an O vacancy near the interface of orthorhombic Hf0.5Zr0.5O2(100) on amorphous Al2O3, 2.9 Å into the amorphous Al2O3 from interface 2, at a site bonded to 3 Al
functional: HSE06
remark: one site in one model; shallow levels aren't counted; a lower structure may be missing
stable charge with the Fermi level at the VBM of orthorhombic Hf0.5Zr0.5O2: 2 e
stable charge with the Fermi level at the CBM of orthorhombic Hf0.5Zr0.5O2: 0.00 e